When a single In atom adsorbed on Si(111) with a monolayer of Cl (one atop each top-layer Si atom) is calculated with rev-vdW-DF2 (remark: the same calculation in r2SCAN+rVV10 missed its lab check on barriers), the activation energy for adatom hopping along the easiest direction is 0.113 eV.
We ran DFT-PBEsol on a single Co adatom on Al(111) with Zr in a quarter of its top layer (remark: not checked against measurements; the adatom is metastable, as it's lower once it enters or rearranges the surface; functionals disagree on its spin; the added element's arrangement is assumed) and found that its activation energy for adatom hopping along the easiest direction is 0.479 eV.
We ran rev-vdW-DF2 on a single Rh adatom on bare α-quartz SiO2(0001), closed by siloxane bridges (remark: the same calculation in r2SCAN+rVV10 missed its lab check on barriers; the adatom is metastable, as it's lower once it enters or rearranges the surface; it may sink or react before it hops; functionals disagree on its spin) and found that its activation energy for adatom hopping along the easiest direction is 0.098 eV and its second-lowest directional hopping barrier for surface diffusion is 0.100 eV.
We ran RPBE on B/W(211) (single adatom) (remark: the same calculation in r2SCAN+rVV10 missed its lab check on barriers) and found that its activation energy for adatom hopping along the easiest direction is 0.959 eV.
We ran DFT-PBEsol on a single Ta adatom on monolayer WSe2 (remark: the same calculation in r2SCAN+rVV10 missed its lab check on barriers; a closer site of lower spin may have been missed; the adatom is metastable, as it's lower once it enters or rearranges the surface; it may sink or react before it hops) and found that its activation energy for adatom hopping along the easiest direction is 0.749 eV.
When a single platinum adatom supported on monolayer ZrS<sub>2</sub> in the 1T phase is calculated with HSE06//r2SCAN+rVV10 (remark: the same calculation in r2SCAN+rVV10 missed its lab check on barriers), the activation energy for adatom hopping along the easiest direction is 0.698 eV.
When a single Al adatom on Zn(0001) is calculated with RPBE (remark: the same calculation in r2SCAN+rVV10 missed its lab check on barriers; the search for paths was incomplete; a saddle lies slightly off the traced path), the activation energy for adatom hopping along the easiest direction is 0.019 eV and the exchange diffusion barrier with a surface atom is 0.406 eV.
When Mg/Ag(100) (single adatom) is calculated with DFT-PBEsol (remark: the same calculation in r2SCAN+rVV10 missed its lab check on barriers), the activation energy for adatom hopping along the easiest direction is 0.392 eV and the exchange diffusion barrier with a surface atom is 0.639 eV.
We ran RPBE on Mn/Pt(111) (single adatom, 1.5% biaxial tensile strain) (remark: not checked against measurements) and found that its activation energy for adatom hopping along the easiest direction is 0.137 eV.
We ran DFT-PBEsol on Y/Ru(0001) (single adatom) (remark: the same calculation in r2SCAN+rVV10 missed its lab check on barriers) and found that its activation energy for adatom hopping along the easiest direction is 0.193 eV.
We ran RPBE on a single Mn adatom on Cu(100) under 3% of biaxial tension (remark: not checked against measurements) and found that its activation energy for adatom hopping along the easiest direction is 0.469 eV and its exchange diffusion barrier with a surface atom is 0.459 eV.
When single-atom Pd on H-saturated diamond(111) (one H per top-layer C) is calculated with rev-vdW-DF2 (remark: the same calculation in r2SCAN+rVV10 missed its lab check on barriers), the activation energy for adatom hopping along the easiest direction is 0.044 eV.
When one Pb adatom on TiN(111) fully covered with NH at the bulk-continuation N sites is calculated with rev-vdW-DF2 (remark: the same calculation in r2SCAN+rVV10 missed its lab check on barriers; an idealized termination), the activation energy for adatom hopping along the easiest direction is 0.340 eV.
When Co/Mg(0001) (single adatom) is calculated with r2SCAN+rVV10 (remark: this method missed its lab check on barriers; the search for paths was incomplete), the activation energy for adatom hopping along the easiest direction is 0.053 eV and the exchange diffusion barrier with a surface atom is 0.664 eV.
When a single C adatom on Mo(211) is calculated with r2SCAN+rVV10 (remark: this method missed its lab check on barriers; the slab's magnetism may be an artefact), the activation energy for adatom hopping along the easiest direction is 1.020 eV and the second-lowest directional hopping barrier for surface diffusion is 1.024 eV.
When Bi/Rh(110) (single adatom) is calculated with RPBE (remark: the same calculation in r2SCAN+rVV10 missed its lab check on barriers), the activation energy for adatom hopping along the easiest direction is 0.470 eV, the second-lowest directional hopping barrier for surface diffusion is 1.152 eV and the exchange diffusion barrier with a surface atom is 1.022 eV.
When P_1 on clean InAs(110) is calculated with HSE06//r2SCAN+rVV10 (remark: the same calculation in r2SCAN+rVV10 missed its lab check on barriers; the adatom is metastable, as it's lower once it enters or rearranges the surface; it may sink or react before it hops; probably depends on the cell's size), the activation energy for adatom hopping along the easiest direction is 1.191 eV.
When a single V adatom on the Ta(110) surface is calculated with r2SCAN+rVV10 (remark: this method missed its lab check on barriers), the activation energy for adatom hopping along the easiest direction is 0.274 eV.
We ran r2SCAN+rVV10 on N_1 on clean NiAl(110) (remark: this method missed its lab check on barriers) and found that its activation energy for adatom hopping along the easiest direction is 1.502 eV.
We ran DFT-PBEsol on a single fluorine adatom supported on monolayer PtSe<sub>2</sub> in the 1T phase (remark: the same calculation in r2SCAN+rVV10 missed its lab check on barriers) and found that its activation energy for adatom hopping along the easiest direction is 0.242 eV.
When Cl/Ir(110) (single adatom) is calculated with r2SCAN+rVV10 (remark: this method missed its lab check on barriers; the program warned about an electronic state; the slab's magnetism may be an artefact), the activation energy for adatom hopping along the easiest direction is 0.303 eV.
When a single Rh atom adsorbed on the pristine β-Mo<sub>2</sub>N(001) surface is calculated with RPBE (remark: the same calculation in r2SCAN+rVV10 missed its lab check on barriers), the activation energy for adatom hopping along the easiest direction is 1.085 eV and the second-lowest directional hopping barrier for surface diffusion is 1.117 eV.
When Na/Hf(0001) (single adatom) is calculated with RPBE (remark: the same calculation in r2SCAN+rVV10 missed its lab check on barriers; the slab's magnetism may be an artefact), the activation energy for adatom hopping along the easiest direction is 0.012 eV.
We ran r2SCAN+rVV10 on W/Zr(0001) (single adatom) (remark: this method missed its lab check on barriers; functionals disagree on its spin; the slab's magnetism may be an artefact) and found that its activation energy for adatom hopping along the easiest direction is 0.245 eV.